Simulation summary

free-standing TiO₂ in the rutile structure (P42/mnm, (110) slab, thickness = 6 cation layers), p(2×1), clean surfaces, 1 substitutional Al at Ti sites with 1 F at O sites per 38 Å² cell, dopants in the second cation layer from the surface by r2SCAN+rVV10 (remark: this method missed its lab check) => segregation energy from the film's middle (negative if favorable) -0.232 eV per Al
free-standing 6-cation-layer (0001) slab of hexagonal P-3m1 La₂O₃, clean 2×2 slab cell, 1 Al replacing La per 53 Å² cell, dopants in the surface cation layer, indices w.r.t. the 3.9 × 3.9 × 6.1 Å cell by r2SCAN+rVV10 (remark: this method missed its lab check; includes a lasting rearrangement of the host) => segregation energy from the film's middle (negative if favorable) -0.229 eV per Al